Simulation summary

1. triclinic RbCa2La2BiFe2TiO12 in P-1, #2: r²SCAN (remark: the magnetic order is undecided) maximum local magnetic moment 3.86 μB, magnetization 0.20 T, energy of the lowest non-ferromagnetic order relative to the ferromagnetic state -164 meV per magnetic atom
2. rhombohedral MnFe3Co2Si2 in R3m, #160: r²SCAN maximum local magnetic moment 2.82 μB, magnetization 1.23 T, magnitude of the spin polarization at the Fermi level 62 %, energy of the lowest non-ferromagnetic order relative to the ferromagnetic state 31 meV per magnetic atom
3. triclinic Ti7V8SiO28 in P1, #1: r2SCAN+U (remark: the magnetic order is undecided) maximum local magnetic moment 1.57 μB, magnetization 0.00 T, energy of the lowest non-ferromagnetic order relative to the ferromagnetic state -2 meV per magnetic atom
4. monoclinic La9O9(O3)(O2)4 in Cm, #8: r²SCAN maximum local magnetic moment 0.31 μB, magnetization 0.00 T, energy of the lowest non-ferromagnetic order relative to the ferromagnetic state -2 meV per magnetic atom
5. Zr4Mn3Fe2Ni2Ru in Amm2: r²SCAN maximum local magnetic moment 2.77 μB, magnetization 0.00 T, magnitude of the spin polarization at the Fermi level 0.00 %, energy of the lowest non-ferromagnetic order relative to the ferromagnetic state -42 meV per magnetic atom
6. tetragonal CaScAl in I4/mmm, #139: r²SCAN (remark: the magnetic order is undecided) maximum local magnetic moment 0.31 μB, magnetization 0.00 T, magnitude of the spin polarization at the Fermi level 0.00 %, energy of the lowest non-ferromagnetic order relative to the ferromagnetic state 0.0 meV per magnetic atom
7. RbCa3FeTa3O13 in P21: r²SCAN maximum local magnetic moment 3.03 μB, magnetization 0.00 T, energy of the lowest non-ferromagnetic order relative to the ferromagnetic state -12 meV per magnetic atom
8. marcasite sodium hyperoxide: r2SCAN+rVV10 maximum local magnetic moment 0.31 μB, magnetization 0.00 T, energy of the lowest non-ferromagnetic order relative to the ferromagnetic state -10 meV per magnetic atom
9. monoclinic MnIn15Te7Se16I in Cm, #8: r2SCAN+rVV10 (remark: the magnetic order is undecided) maximum local magnetic moment 4.25 μB, magnetization 0.04 T, energy of the lowest non-ferromagnetic order relative to the ferromagnetic state 0.0 meV per magnetic atom
10. W2O5 in P2/m: r2SCAN+U maximum local magnetic moment 0.66 μB, magnetization 0.00 T, magnitude of the spin polarization at the Fermi level 0.00 %, energy of the lowest non-ferromagnetic order relative to the ferromagnetic state -11 meV per magnetic atom
11. rhombohedral NiCo3Sn6Te6 in R-3, #148: r²SCAN maximum local magnetic moment 0.73 μB, magnetization 0.03 T, magnitude of the spin polarization at the Fermi level 99 %, energy of the lowest non-ferromagnetic order relative to the ferromagnetic state 19 meV per magnetic atom
12. rhombohedral Sc3TiAs4 in R-3m, #166: r²SCAN (remark: the magnetic order is undecided) maximum local magnetic moment 0.27 μB, magnetization 0.00 T, magnitude of the spin polarization at the Fermi level 0.00 %, energy of the lowest non-ferromagnetic order relative to the ferromagnetic state -1 meV per magnetic atom